DFT results

r2SCAN+D3(BJ) gives a neutral V-on-Ir antisite in Zr2V3Ir (P63/mmc) (36-atom cell, from the pure elements) an E$_{form}$ of 2.78 eV. r2SCAN+SOC predicts that the (100) Pt$_{2}$GeBi surface (Pbcm) (7.8 Å thick film) has a D(E) averaged from about 0.2 eV below to about 0.2 eV above E$_{F}$ of 0.500 states/eV per atom. r2SCAN+SOC gives a $\mathrm{B_{C}}$ center in CaLa$_{2}$CBi (P4/mmm) (16.7% B doping) a D(E) averaged from about 0.4 eV below to about 0.4 eV above E$_{F}$ of 0.512 states/eV per atom. DFT-PBEsol predicts that a $\mathrm{B_{i}}$[0] center in SrZnB$_{2}$O$_{5}$ (C2) (cell size N$_{atoms}$ = 27) has a net spin magnetisation per cell of 1 μB and a maximum local spin moment of 0.134 μB.